| Crystal | System | Method | Remark | E<sub>act</sub> vs. separately adsorbed reactants [eV] |
|---|---|---|---|---|
| reaction HCOOH* + F* → HCOO* + HF* on Ir(211) precovered with 12.8 F per nm² | slab cell with a surface area of 1.09 nm² | rev-vdW-DF2 | this method missed its lab check on clean surfaces' barriers; the layer rearranges into a higher form than its reference, and a lower one may exist | 1.07 |
| reaction SiI* + H* → HI* + Si* on Si-terminated TaSi2(10-12) precovered with 7.9 Si per nm² | slab cell with a surface area of 1.53 nm² | r2SCAN+rVV10//rev-vdW-DF2 | the same calculation in rev-vdW-DF2 missed its lab check on clean surfaces' barriers; the surface itself rearranges | 1.36 |